Formula	Symmetry	Functional	Result
Ba2CdTeO6	Fm-3m	r2SCAN meta-GGA	mass per unit volume 6.91 g cm⁻³; energy above the convex hull of competing phases -67 meV/atom; E_coh 4.62 eV/atom
Au8WTcSb6F48	P-1	HSE06 hybrid DFT	calculated band-gap energy 1.38 eV
Zr3TiIn4Si6Te2	P2_1/m	r2SCAN+rVV10	shear modulus 45 GPa; elastic modulus 111 GPa
GaC2H6TeBr	P1	r2SCAN meta-GGA	r2SCAN electronic dielectric constant 4.07
Ba12Mg2ZrAs8Se4	P2	r2SCAN+rVV10	compression modulus 40 GPa
MnNi	P4/nmm	r2SCAN meta-GGA	largest atom-resolved magnetic moment 3.51 Bohr magnetons; magnetic polarization J 0.00 T; magnitude of the spin polarisation of the Fermi-level density of states 0.00 %; energy gain of the FM state over the most stable alternative spin configuration -141 meV per magnetic atom
Cu2MgSiTe4	I-4	r2SCAN+rVV10	mass per unit volume 5.22 g cm⁻³; energy above the convex hull of competing phases 39 meV/atom; E_coh 3.42 eV/atom
Nb3S4	Pnnm	r2SCAN+rVV10	ΔEf -1.28 eV/atom
Ba3SrSn2RuO10	Cmc2_1	r2SCAN meta-GGA	largest atom-resolved magnetic moment 1.10 Bohr magnetons; magnetic polarization J 0.00 T; energy gain of the FM state over the most stable alternative spin configuration -1 meV per magnetic atom
Mo3Ga3Ge2As	C2	r2SCAN+rVV10	volume per atom 14.9 Å³ per atom
Ba7Sr6Hg(O2)14	P-1	r2SCAN meta-GGA	compression modulus 72 GPa
marcasite sodium superoxide	-	r2SCAN meta-GGA	particle elongation (Gibbs–Wulff construction) 1.39; ECS flatness 1.32; area fraction of the dominant facet family in the Wulff shape 76 %; weighted surface energy γ̄ (Wulff shape) 0.25 J/m²; nanoparticle formation energy (size 5 nm) -0.825 eV/atom
Zn5Al8	I4/m	r2SCAN meta-GGA	shear modulus 31 GPa; elastic modulus 84 GPa
Ca4Fe5Ni6	P-62m	r2SCAN meta-GGA	largest atom-resolved magnetic moment 2.98 Bohr magnetons; magnetic polarization J 0.78 T; magnitude of the spin polarisation of the Fermi-level density of states 46 %; energy gain of the FM state over the most stable alternative spin configuration 21.7 meV per magnetic atom
BaCdO2	P3121	r2SCAN meta-GGA	net spin moment 0.00 μB/atom
Bi2TeS2	R-3m	HSE06+D3	calculated band-gap energy 1.82 eV